According to r2SCAN+rVV10, Pb$_{2}$CdO$_{2}$I$_{2}$ (C2/m) has a ΔE$_{f}$ of -1.22 eV atom⁻¹.
At the MACE-MPA-0 (machine-learned potential) level, CuCdAlS$_{3}$ (Cm) shows a ΔE$_{f}$ of -0.73 eV atom⁻¹.
At the r2SCAN+rVV10 level, InGa6P5As2 (R3m) (remark: doubtful: it includes the strain energy of another functional's geometry) shows a ΔE$_{f}$ of -0.44 eV atom⁻¹.
According to DFT-PBEsol, lithium hydroselenide (LiHSe) (R3m) has a ΔE$_{f}$ of -0.58 eV atom⁻¹.
At the DFT-PBEsol level, InGaPAs (Pmm2) shows a ΔE$_{f}$ of -0.26 eV atom⁻¹.
At the SevenNet-l3i5 (machine-learned potential) level, In2AsSb (Cm) shows a ΔE$_{f}$ of -0.17 eV atom⁻¹.
At the rev-vdW-DF2 level, RbMgInF4 (I4mm) shows a ΔE$_{f}$ of -2.83 eV atom⁻¹.
According to rev-vdW-DF2, HgRh$_{2}$NiC (P4/mmm) has a ΔE$_{f}$ of 0.07 eV atom⁻¹.
According to DFT-HSE06, Re$_{3}$Ru$_{5}$ (P$\bar{6}$m2) (remark: doubtful: it includes the strain energy of another functional's geometry) has a ΔE$_{f}$ of -0.08 eV atom⁻¹.
According to r2SCAN+rVV10, InGeO3 (P-31m) has a ΔE$_{f}$ of -1.72 eV atom⁻¹.
At the DFT-HSE06 level, InTiGa2 (P4/mmm) shows a ΔE$_{f}$ of -0.18 eV atom⁻¹.
At the optB88-vdW level, ordered Na$_{2}$Se$_{0.75}$S$_{0.25}$ (Pm$\bar{3}$m) (remark: doubtful: it includes the strain energy of another functional's geometry) shows a ΔE$_{f}$ of -1.17 eV atom⁻¹.